Computed values

Compound, Space group, System, Functional, Result
orthorhombic K₂BaTiO₄, #62, -, HSE06+D3, net magnetic moment μ 0.00 μB per atom
tetragonal BaCu₂O₂, #141, "temperature: 300, bands: hse06, carriers: holes, doping: 19", "AMSET without the carriers' screening of phonons (r2SCAN's bands fitted to HSE06's, with spin-orbit coupling)", "μ_h (AMSET, 300 K) 3 cm2/V·s; μ_h (AMSET, 300 K, second-best axis) 1 cm2/V·s; ratio of POP to total scattering rate for holes in the pristine crystal at T = 300 K 99 %; inverse hole lifetime due to polar phonons in the impurity-free crystal at 300 K 320.7 per ps; μ_p from AMSET at 300 K and 10¹⁹ holes/cm³ 3 cm2/V·s; AMSET-predicted p-type electrical conductivity at a carrier density of 10¹⁹ cm⁻³ and T = 300 K 4 S/cm"